Simulation summary

Mn24BrF47 (space group P1, no. 1) was studied in r2SCAN+U, where its max. atomic moment equals 4.28 μ_B, its magnetisation μ_0M equals 0.00 T and its energy of the lowest non-ferromagnetic order relative to the ferromagnetic state equals -18 meV per magnetic atom. Gd2MgIr2 (space group P4/mbm) was studied in r2SCAN meta-GGA, where its max. atomic moment equals 7.03 μ_B, its magnetisation μ_0M equals 0.00 T, its magnitude of the spin polarisation P at the Fermi energy equals 0.00 % and its energy of the lowest non-ferromagnetic order relative to the ferromagnetic state equals -6 meV per magnetic atom. Within r2SCAN meta-GGA, U3Ni3Sb4 (space group I-43d) (remark: the magnetic order is undecided) is found to have a max. atomic moment of 2.07 μ_B and a magnetisation μ_0M of 0.00 T. Sc11RhW12O48 (space group P2/m) was studied in r2SCAN+U, where its max. atomic moment equals 0.45 μ_B, its magnetisation μ_0M equals 0.00 T and its energy of the lowest non-ferromagnetic order relative to the ferromagnetic state equals -3 meV per magnetic atom.